DFT results

Compound	Case	Theory	Remark	Total energy with respect to the P4/mmm structure (form 1) [meV per atom]
L12 PdCu₃	relaxed from Pm-3m	DFT-LDA	doubtful: it includes the strain energy of another functional's geometry	4.82